formula  symmetry  case  method  remark  density of states within about 0.2 eV of the Fermi level [states/eV per atom]
(100)-oriented ordered Zr0.2Ti0.8N surface  #12  slab thickness = 8.8 Å  BLYP  -  0.433
(110)-oriented Ti2ZnSi surface  #47  slab thickness = 8.9 Å  DFT (PBE)  -  1.019
(010)-oriented HfTa3 surface  #65  slab thickness = 7.1 Å  DFT (PBEsol)  -  1.577
Ge3C  #156  -  PBE+D3  -  0.146
NbMoSe4  #51  isolated sheet, 3L  DFT (LDA)  -  0.650
(100)-oriented CaPd2As2 surface  #139  slab thickness = 8.6 Å  DFT (LDA)  doubtful  0.455
(10-10)-oriented MgZn2-type ZrOs2 surface  -  slab thickness = 9.0 Å  DFT (r2SCAN)  -  1.063
(010)-oriented ordered Zr0.5Ti0.5Si2 surface  #38  slab thickness = 5.4 Å  DFT (r2SCAN)  -  0.745
PtBiTe  P213  (001) surface, 13.5 Å film  DFT (PBE)  -  0.430
(110)-oriented MgIr2Si surface  #225  slab thickness = 8.4 Å  DFT (LDA)  -  0.499
(010)-oriented PtPd3Ni2Si3 surface  #38  slab thickness = 21.2 Å  DFT (PBEsol)  -  0.272
(010)-oriented Pt3Ge surface  #12  slab thickness = 7.8 Å  DFT (PBE)  -  0.688